Computed values

At the DFT-HSE06 level, a (010)-oriented surface of bismuth tantalate (BiTaO$_{4}$) (space group Cm) (thickness t = 3.9 Å) shows a CBM depth below vacuum of 2.90 eV.
According to DFT (LDA), a (10$\bar{1}$0)-oriented surface of ZnCd$_{5}$Se$_{6}$ (space group P31m) (thickness t = 12.8 Å) has a CBM depth below vacuum of 4.75 eV.
At the DFT-HSE06 level, the (11-20) surface of In4P3Sb (space group R3m) (6.4 Å film) shows a CBM depth below vacuum of 4.33 eV.
At the WC level, a (100)-oriented surface of AlMg$_{2}$NaS$_{4}$ (space group I$\bar{4}$2m) (thickness t = 15.0 Å) shows a CBM depth below vacuum of 3.59 eV.
At the DFT-PBEsol level, a (001) film of ZrO2 (about 8 Å thick, with Se for the outermost O) shows a CBM depth below vacuum of 5.10 eV.
According to WC, a (11$\bar{2}$0)-oriented surface of BiCuS$_{2}$ (space group R$\bar{3}$m) (thickness t = 10.4 Å) has a CBM depth below vacuum of 4.33 eV.
At the rev-vdW-DF2 level, a sheet of SnGeSeTe (space group Pm) (1 layer) (remark: doubtful) shows a CBM depth below vacuum of 3.54 eV.
At the DFT-HSE06 level, a (001)-oriented surface of FeSeS (space group P2$_{1}$3) (thickness t = 11.0 Å) shows a CBM depth below vacuum of 3.42 eV.